Computed values

WNb2S2Se4 (P3m1); MS2; density of electronic states g(E) within roughly 0.2 eV on either side of the Fermi level: 0.579 states/eV per atom
TaMo2TiSi4 (Pmm2); AM05 (remark: doubtful); density of electronic states g(E) within roughly 0.2 eV on either side of the Fermi level: 0.438 states/eV per atom
Mo7Ta (P4/mmm); DFT-LDA; density of electronic states g(E) within roughly 0.2 eV on either side of the Fermi level: 0.538 states/eV per atom
Hg3Pb2SeTe4 (Immm); r2SCAN meta-GGA; density of electronic states g(E) within roughly 0.2 eV on either side of the Fermi level: 0.345 states/eV per atom
Mg2ZnTi (P4/mmm); DFT (PBEsol); density of electronic states g(E) within roughly 0.2 eV on either side of the Fermi level: 0.856 states/eV per atom; mean Fermi velocity ⟨vF⟩: 3.177 10⁵ m/s
Nb2NiPt (P2/m), +1.5% biaxial strain in the (001) plane; SCAN+rVV10; density of electronic states g(E) within roughly 0.2 eV on either side of the Fermi level: 0.954 states/eV per atom
Ta2W (P-1); DFT-LDA; density of electronic states g(E) within roughly 0.2 eV on either side of the Fermi level: 0.941 states/eV per atom
SnCoIrMn (F-43m); SOGGA11; density of electronic states g(E) within roughly 0.2 eV on either side of the Fermi level: 0.310 states/eV per atom; mean Fermi velocity ⟨vF⟩: 5.452 10⁵ m/s; spin polarization around the Fermi energy: 83.96 %; max. atomic spin moment ms: 3.454 Bohr magnetons